| formula | system | functional | remark | result |
|---|---|---|---|---|
| Si vacancy with added 2 H near the interface of SiO2 on Si(001) (model 3) | Si side of interface 1, d = 3.4 Å | r2SCAN meta-GGA | one site in one model; the same calculation in HSE06 missed its lab check | 0/-1 trap level above the silicon valence band edge 0.71 eV |
| an N vacancy near the interface of Si3N4 on Si(111) | 2.9 Å into the amorphous Si3N4 from interface 2, at a site bonded to 3 Si | HSE06 hybrid DFT | one site in one model; includes a wider rearrangement of the stack; this method missed its lab check | +1/-1 trap level above the silicon valence band edge 0.16 eV; thermodynamic transition level (+1/-1), energy below the conduction band minimum of Si 0.96 eV; (+1/-1) charge transition level above the VBM of amorphous Si3N4 1.49 eV; depth of the (+1/-1) defect level below the conduction band edge of amorphous Si3N4 2.95 eV |
| near-interface O vacancy in Si4O5N2/Si(001) | layer: amorphous Si4O5N2, distance from interface 1: 0.6 Å, bonded atoms: 2 Si | HSE06 hybrid DFT | one site in one model; one charge is only metastable; this method missed its lab check | +2/+1 trap level above the silicon valence band edge -0.09 eV; thermodynamic transition level (+2/+1), energy below the conduction band minimum of Si 1.22 eV; (+2/+1) charge transition level above the VBM of amorphous Si4O5N2 2.39 eV; depth of the (+2/+1) defect level below the conduction band edge of amorphous Si4O5N2 3.62 eV; +2/0 trap level above the silicon valence band edge -0.36 eV; thermodynamic transition level (+2/0), energy below the conduction band minimum of Si 1.48 eV |
| O interstitial near the interfaces of a HfO2/SiO2/Si(001) gate stack | 0.6 Å into Si, measured from interface 1, the upper (001) Si face in contact with SiO2, 2 Si bonds (q = 0), 2 Si bonds (q = -2) | TASK | one site in one model; a metastable level in HSE06; the same calculation in HSE06 missed its lab check | -1/-2 trap level above the silicon valence band edge 0.39 eV |
| near-interface O vacancy in HfO2/Si(001) | within the amorphous HfO2 layer, 2.7 Å from its boundary with the upper (001) face of Si (interface 1), bonded neighbors of the site: 3 Hf | TASK | one site in one model; one charge is only metastable; a nearby site is lower; a lower state of another sort isn't counted; not converged with the cell's size; a lower structure may be missing; the same calculation in HSE06 missed its lab check | +2/+1 trap level above the silicon valence band edge 1.59 eV; +2/0 trap level above the silicon valence band edge 1.44 eV |